Computed values

Be2C(111) covered by cubic ZrO2(111)
functional: r2SCAN+rVV10
work of separation: 0.664 J/m²
shortest distance across: 1.73 Å
interface dipole: -0.00147 eV

Na2S(111) covered by Ca2Sn(100)
functional: r2SCAN+rVV10
work of separation: 0.655 J/m²
shortest distance across: 2.71 Å
interface dipole: 1.59 eV

Pnma Ca2Si(001) on Fm-3m Li2Te(111)
functional: r2SCAN+rVV10
work of separation: 0.886 J/m²
shortest distance across: 2.66 Å
interface dipole: -0.0369 eV

TiO2(110) (P42/mnm) covered by Na(110)
functional: r2SCAN+rVV10
shortest distance across: 2.31 Å
interface dipole: -2.17 eV

1L-Mo0.75W0.25S2/1L-HfSSe
functional: HSE06 with r2SCAN's spin-orbit shift
calculated lower sheet's gap: 1.41 eV
calculated upper sheet's gap: 2.06 eV

KSmS2(10-14) covered by SrS(100)
functional: r2SCAN+rVV10
work of separation: 1.06 J/m²
shortest distance across: 2.87 Å
interface dipole: -0.359 eV

rhombohedral MoS2(0001) on top of KDyS2(0001)
functional: r2SCAN+rVV10 with HSE06 band edges
remark: 4f levels left out
valence offset (film less substrate): -0.587 eV
conduction offset (film less substrate): -2.34 eV

MnNi5 (space group Cmmm), compare: mixture
functional: LDA against the same mixture relaxed again
energy in LDA above the mixture of its competing phases: 6 meV per atom